orthorhombic Mg3Au2Zn [Cmmm] / TM (remark: doubtful: it includes the strain energy of another functional's geometry) / formation energy -0.4 eV per atom
trigonal WMo3S4Se2Te2 [P3m1], ordered, space group P3m1, 8% unlike pairs / LDA (remark: doubtful: it includes the strain energy of another functional's geometry) / formation energy -0.8 eV per atom
rhombohedral Sc2Te2S [R-3m] / rev-vdW-DF2 / formation energy -1.5 eV per atom
cubic IrTi7 [Fm-3m] / rMS-RPBEl / formation energy -0.1 eV per atom